A neutral Ge vacancy (site 2 of 5) in SnGe5Si2 (P3m1) (32-atom cell, from the pure elements) was studied in PBEsol (remark: doubtful: it includes the strain energy of another functional's geometry), where its defect formation energy equals 2.38 eV. Within rev-vdW-DF2, a neutral O vacancy (4-fold site) in HAlO2 (Cmc21) (32-atom cell, from the pure elements) is found to have a defect formation energy of 7.26 eV. Within LDA, a neutral N self-interstitial in Sc2InN3 (P-3m1, No. 164) (24-atom supercell under +3% (0001) biaxial strain ({111} of the parent cubic lattice), pure-element chemical potentials) is found to have a defect formation energy of 2.51 eV. Within PBEsol, neutral interstitial N in fcc Cu (pure-element reservoirs, 27-atom supercell) is found to have a defect formation energy of 2.07 eV. Within LDA, a neutral Li-site vacancy in antifluorite Li2S (Fm-3m, No. 225) (48-site supercell, μ_S at the S-rich limit) is found to have a defect formation energy of 1.31 eV. Within optB86b-vdW, a neutral P vacancy in B3N2P (P3m1) (24-atom cell, from the pure elements) (remark: doubtful: it includes the strain energy of another functional's geometry) is found to have a defect formation energy of 2.16 eV. Within EAM (force field), the neutral vacancy in fcc Au (pure-element reservoirs, 27-atom supercell) is found to have a defect formation energy of 1.07 eV. Measurements on Au (Fm-3m) find a vacancy formation energy of 0.98 eV (extrapolated to zero specimen radius, quenching). Within r2SCAN+D3(BJ), a neutral Se-site vacancy (site 1 of 2) in Bi3SbSe2Te4 (Cm, No. 8) (pure-element reservoirs, 30-atom supercell) is found to have a defect formation energy of 1.81 eV.